1. In5Bi3 (I4/mcm), at 2 GPa: GGA-PBE density of states within about 0.4 eV of the Fermi level 0.512 states/eV per atom